## [Sn(NO3)(H2O)3]+ in water, roughly square pyramidal, singlet, ligand bound by 2 O; ligand, in any protonation state: nitrate
ωB97M-V/SMD//B3LYP-D4 with no outer waters results
lowest Wiberg bond order from Sn to the ligand's O: 0.09
highest Wiberg bond order from Sn to the ligand's O: 0.36
lowest Wiberg bond order from Sn to water: 0.26
highest Wiberg bond order from Sn to water: 0.34